Simulation summary

1. cuprite (Cu2O), F incorporated on the O sublattice, atoms exchanged with reservoirs of the pure elements: HSE06 (remark: not checked against measurements) defect formation energy with E_F halfway between the VBM and CBM 0.71 eV, equilibrium charge state for a mid-gap Fermi level -1 e, defect formation energy at the valence band maximum (q = +1) 0.22 eV, defect formation energy at the valence band maximum (q = 0) 0.96 eV, defect formation energy at the valence band maximum (q = -1) 1.73 eV
2. a-Al2O3 on a-InGaZnO4, Zn atom (bonded to 5 O at 2.03 to 2.30 Å; 7.1 Å into the amorphous InGaZnO4 from the interface) in a stack: PBEsol ΔSCF on HSE06 geometries (remark: atoms' shifts narrowly missed their lab check; one small model of the interface) ΔBE(Zn 2p) vs. the amorphous InGaZnO4 interior mean 0.25 eV, Zn 2p binding energy shift without final-state screening, measured from the average line inside the amorphous InGaZnO4 0.15 eV, Zn 2p final-state shift vs. the mean BE inside the a-InGaZnO4 layer 0.10 eV
3. the gas-phase reaction Ta(SiCl3)Cl4 → TaCl4 + SiCl3: ωB97M(2)//PBE0-D3(BJ) (remark: not checked against measurements) enthalpy of bond dissociation at 298 K 196.9 kJ mol⁻¹
4. bare Si(001)-2×1, band of the scissor of PH2 bonded to Si (one mode per cell) at the reacting site after the step PH3(g) → PH2* + H* (at the two atoms of one dimer (bare Si and bare C)), 2.4 nm² surface cell: r2SCAN+rVV10 (remark: the product may have lower forms) harmonic frequency 1073 cm^-1, harmonic vibrational frequency upon H-to-D isotopic substitution 772 cm^-1
5. Al(N(CH3)2)Cl2 adspecies on (110)-oriented, aluminum-terminated gamma TiAl: rev-vdW-DF2 (remark: this method missed its lab check on binding energies) harmonic ΔG_ads at 200 °C, 10 Pa -1.02 eV, harmonic ΔG_ads at 300 °C, 10 Pa -0.73 eV, harmonic ΔG_ads at 400 °C, 10 Pa -0.45 eV
6. polar o-phase HfO2 with Zr on 25% of cation sites, the dopants occupying neighbouring cation planes one after another, perpendicular to the Pca2_1 c axis, Hf24Zr8O64 cell, zero applied stress, homogeneous P reversal with polar → spacer and spacer → polar layer transformation: PBEsol (remark: the same calculation in r2SCAN+rVV10 missed its lab check; another path to the same state is lower; real films switch at far lower fields) intrinsic coercive field from the maximum slope of the switching path, forward 16.9 MV/cm, intrinsic coercive field from max. dE/dP along the path, backward switching 16.8 MV/cm
7. the gas-phase ion-pair formation e⁻ + EtOH → CH3CHOH⁺ + H⁻ + e⁻, parent molecule: ethanol: ωB97M-V//ωB97X-D3(BJ) (remark: not checked against measurements) reaction threshold energy from thermochemistry at 0 K 9.83 eV
8. clean Co(0001), Cl atom (bonded to 3 Co of the surface; one of 3 alike) of reacted Si2Cl6 (split into Cl3Si2 (on Co) and 3 × Cl (on Co)), 1.19 nm⁻² coverage: r2SCAN ΔSCF on r2SCAN+rVV10 geometries (remark: not checked against measurements; other products may be lower) Cl 2p3/2 CLS vs. Si-bonded Cl in gas-phase Si2Cl6 (WF of the adsorbate-free surface added) -2.97 eV, initial-state component of the Cl 2p3/2 binding energy shift with respect to Cl bound to Si in gaseous Si2Cl6, vacuum-referenced by adding the adsorbate-free surface's work function 0.13 eV, Cl 2p3/2 final-state shift (screening part only) vs. Si-bonded Cl in Si2Cl6(g), after adding the adsorbate-free surface work function -3.10 eV
9. gaseous VOCl2⁺, singlet, cation of: dichlorooxovanadium: ωB97X-D3(BJ) V Hirshfeld charge 0.86 e, O Hirshfeld charge -0.10 e, Hirshfeld charge q(Cl) per atom 0.12 e
10. 180° (100) domain wall of tetragonal Pb0.500Sr0.500TiO3, single random configuration of 180 sites: LDA on r2SCAN+rVV10 geometries (remark: not checked against measurements) domain-wall energy 56 mJ/m²
11. non-crystalline In–Ga–Zn oxide with [In]:[Ga]:[Zn] = 3:2:1, O atom (neighbours Ga at 1.83 Å (which has 4 O), Zn at 2.06 Å (4 O), In at 2.14 Å (5 O), Zn at 2.16 Å (5 O); 2.58 Å from the defect) at an O vacancy (charge +2; the missing O was bonded to 2 In and 1 Ga; nearest metals In at 2.2 Å, Ga at 2.3 Å, In at 2.6 Å, In at 3.0 Å and Ga at 3.4 Å): LAK ΔSCF on r2SCAN geometries (remark: not checked against measurements; a learned potential made the glass; without the cell's charged background, about 0.2 eV higher per unit of positive charge) core-electron binding energy shift ΔCEBE of O 1s from the O mean in the defect-free film 0.61 eV
12. bare W(110), reaction MoCl5 → MoCl4* + Cl* at a full inhibitor layer of acetic acid (bound by AcOH → C2H3O2* + ½ H2; 7.4 per nm²), less one molecule per cell,, 1.48 nm² cell: r2SCAN+rVV10 (remark: not checked against measurements; the inhibitors move aside, over an unknown barrier) ΔE_TS (vs. separated reactants) -1.00 eV, transition-state energy difference between the inhibited and uninhibited surfaces (inhibited − uninhibited, each at its best site) 5.76 eV
13. SF6 adsorbed on Si0.5Ge0.5(100)-(2×1), with one H on each dimer atom, coverage 0.82 per nm², intact: ωB97M-V//r2SCAN+rVV10 (remark: not checked against measurements; one random arrangement of the alloy; at best metastable, as a reacted form is lower in r2SCAN+rVV10) electronic adsorption energy ΔE_ads, exothermic negative -0.27 eV
14. [In(C3H6NO2)(H2O)4]²⁺(aq), octahedral, singlet, ligand bound by 1 amine N and 1 carboxyl O; ligand, in any protonation state: L-alaninate: ωB97M-V/SMD//B3LYP-D4 with no outer waters IAO charge on In 1.68 e, intrinsic atomic orbital charge on the L-alaninate ligand -0.43 e, mean net charge per inner-sphere water molecule in the intrinsic atomic orbital basis 0.19 e, IAO charge on the most positive H 0.447 e
15. bare NiSi(010), in the setting Pnma, whose b is the shortest axis, Cl atom (bonded to Al, and to Si of the surface) of intact adsorbed AlMe2Cl, coverage 0.89 per nm²: PBEsol ΔSCF on r2SCAN+rVV10 geometries (remark: its lab check passed, but had no case like this; the thin slab distorts; the surface is metastable, as it has a lower form; at best metastable, as a reacted form is lower) binding energy E_b of the chlorine 2p3/2 level with respect to the Fermi energy after calibration to one experimental line 199.41 eV
16. non-crystalline In–Ga–Zn oxide with [In]:[Ga]:[Zn] = 4:2:3, O atom (bonded to 2 In and 1 Ga; 2.82 Å from the defect) at an O vacancy (charge 0; the missing O was bonded to 3 In; nearest metals In at 1.6 Å, In at 2.0 Å, In at 2.2 Å, Ga at 3.0 Å and Zn at 3.2 Å): LAK on r2SCAN geometries (remark: such values missed their lab check; a learned potential made the glass) ¹⁷O NMR quadrupolar coupling parameter C_Q 5.37 MHz
17. BaZrO3 (perovskite), I4/mcm phase, (001) film, biaxial strain of -1%, a ≤ b in pseudocubic notation: LDA (remark: the same calculation in PBEsol on the r2SCAN+rVV10 structure missed its lab check) optical dielectric constant along the a axis 4.92, electronic dielectric constant ε_∞ along b 4.92, optical dielectric constant along the c axis 4.98
18. SiGe oxide etching by OH⁻(aq) (cluster GeF3-OSiH3, Ge-O bond broken), microsolvated by 3 extra waters, 1 mol/L etchant, associative route: ωB97M-V/SMD//B3LYP-D4 (remark: this method missed its lab check; rough, as its top isn't a saddle) in vacuo electronic energy contribution to the free energy of activation at 25 °C -36.3 kJ mol⁻¹, continuum solvation contribution to ΔG‡ at 25 °C 13.1 kJ mol⁻¹, ZPE correction to the activation free energy at 25 °C 7.8 kJ mol⁻¹, thermal enthalpy part of the Gibbs energy barrier at 25 °C 1.6 kJ mol⁻¹, -TΔS term in the Gibbs free energy barrier at 25 °C 52.3 kJ mol⁻¹
19. pristine NiAl(110), surface Al atom (bonded to 6 Ni and 4 Al, and to B of the adsorbate; 0.1 Å above the adsorbate-free surface's top heavy atom) beside intact adsorbed BH3, 1.08 nm⁻² coverage: RPBE ΔSCF on r2SCAN+rVV10 geometries (remark: its lab check passed, but had no case like this) binding energy offset of the aluminum 2p3/2 photoemission peak from the substrate's own peak 0.19 eV
20. gas-phase dissociative electron attachment e⁻ + SiCpCl3 → SiCpCl2 + Cl⁻: PBE0-D3(BJ)//ωB97X-D3(BJ) (remark: not checked against measurements) reaction threshold energy from thermochemistry at 0 K 1.12 eV
21. (101)-oriented anatase-phase TiO2 with HCl adsorbed on its previously bare surface at an areal density of 2.6 nm⁻², 1.16 nm² supercell: r2SCAN+rVV10 ⟨q_Bader⟩ before modification, surface Ti sites taking up 1 added Cl 2.29 e, mean Bader charge of surface Ti bonded to 1 added Cl, after modification 2.34 e, pre-modification average Ti–O back-bond distance (bonds that remain unbroken) at surface Ti sites that bind 1 added Cl 1.912 Å, mean Ti–O back-bond length after modification, intact back bonds of surface Ti bonded to 1 added Cl 1.968 Å
22. free-standing HfO2 slab (parent phase: monoclinic P21/c, orientation: (111), cation layers: 5), pristine surfaces, ε_biaxial = -1.5%: one-shot HSE06 on r2SCAN+rVV10 orbitals and geometries (remark: not checked against measurements) surface formation energy (mean of both faces, relative to the equally strained crystal) 1.28 J/m², E_rel (ref. bulk m-phase, P21/c, at zero strain) 400.5 meV per cation, parent-crystal energy at the film's strain, referenced to the bulk monoclinic P21/c phase at zero strain 23.7 meV per cation
23. the gas-phase reaction Cr(CO)4 → Cr(CO)3 + CO: a collision-limit estimate on r2SCAN-D4//PBE0-D3(BJ) (remark: not checked against measurements; a ground state's spin is unsure) upper bound on log10(k∞/s⁻¹) at 200 °C -1.8, upper bound on log10(k∞/s⁻¹) at 300 °C 1.9, upper bound on log10(k∞/s⁻¹) at 400 °C 4.6
24. α-cristobalite SiO2(101) with 4.9 single silanols per nm², surface O atom (bonded to H and Si, and to Hf of the adsorbate; level with the adsorbate-free surface's top heavy atom) beside the adsorbed product of the step O-HfCl3* + O → O-HfOCl2* + Cl (earlier: HfCl4 binds at O-H and loses Cl as HCl), coverage 0.61 per nm²: PBEsol ΔSCF on r2SCAN+rVV10 geometries (remark: its lab check passed, but had no case like this; the product may have lower forms) O 1s binding energy (referenced to the vacuum level of the adsorbate-free surface, calibrated to one measured line) 539.72 eV, binding energy offset of the oxygen 1s photoemission peak from the substrate's own peak 1.78 eV
25. non-crystalline In–Ga–Zn oxide with [In]:[Ga]:[Zn] = 1:1:2, O atom (neighbours Ga at 1.84 Å (which has 4 O), Ga at 1.88 Å (4 O), Zn at 2.06 Å (4 O), Zn at 2.44 Å (4 O)), defect-free, melt-quenched sample 5: r2SCAN ΔSCF (remark: not checked against measurements; a learned potential made the glass) core-electron binding energy shift ΔCEBE of O 1s from the O mean in the defect-free film 0.81 eV
26. elementary step HCHO* → CH2* + O* at the Al/Sc-terminated (111) surface of Al3Sc: optB88-vdW//rev-vdW-DF2 (remark: the same calculation in rev-vdW-DF2 missed its lab check) transition-state energy relative to the adsorbed reactant 0.62 eV, saddle-point energy with respect to the gaseous reactant -1.62 eV
27. clean Mo(110), Mo(C6H6)2 adsorbed on a full inhibitor layer of butanethiol (bound by BuSH → C4H9S* + ½ H2; 5.9 per nm²), 1.54 nm² periodic slab, gas held at 10 Pa: transition-state theory on r2SCAN+rVV10 (remark: not checked against measurements; a structure isn't fully relaxed; with estimated vibrations) log₁₀ of the equilibrium fractional surface coverage of the undissociated molecule at 250 °C, reactions excluded -9.7
28. clean Cu(111), reaction C4H10N* + H2O → BuNH2 + OH* at a full inhibitor layer of butylamine (bound by BuNH2 → C4H10N* + ½ H2; 6.1 per nm²), surface cell area 1.48 nm²: r2SCAN+rVV10 (remark: this method missed its lab check on layers' densities and losses; an unconfirmed saddle) ΔE_TS (vs. separated reactants) 0.23 eV, largest local barrier along the path, from an on-path minimum 0.02 eV
29. non-crystalline In–Ga–Zn oxide with [In]:[Ga]:[Zn] = 1:3:2, O atom (bonded to 2 Ga and 1 Zn at 1.80 to 2.03 Å), defect-free, melt-quenched sample 4: LAK on r2SCAN geometries (remark: such values missed their lab check; a learned potential made the glass) ¹⁷O NMR quadrupolar coupling parameter C_Q 5.73 MHz
30. Ca4Ni4Ge3 in Cmcm, r2SCAN structure, axes a < b < c: r2SCAN + Boltzmann transport with a constant mean free path (remark: this method missed its lab check; so anisotropic that a polycrystal's value can lie far from the mean) apparent carrier conc. n_Hall at 295 K (from magnitude of avg. R_H) 1.00 ×10²² cm⁻³, Hall mobility per nm of mean free path at 295 K 2.89 cm2/V·s
31. amorphous InGaZnO4 quenched at 3 K/ps, O atom (neighbours Ga at 1.91 Å (which has 5 O), In at 2.07 Å (5 O), In at 2.12 Å (5 O); 2.42 Å from the defect) at an O vacancy (charge +2; the missing O was bonded to 3 In and 1 Zn; nearest metals In at 2.2 Å, In at 2.3 Å, In at 2.6 Å, Zn at 2.7 Å and Ga at 3.1 Å): HSE06 on r2SCAN geometries (remark: such values missed their lab check; a learned potential made the glass) ¹⁷O NMR quadrupolar coupling parameter C_Q 6.58 MHz, asymmetry parameter of the nuclear quadrupole interaction 0.08
32. gaseous [CuF]2, name: copper monofluoride dimer: CCSD(T)//ωB97X-D3(BJ) vertical ionization energy 9.50 eV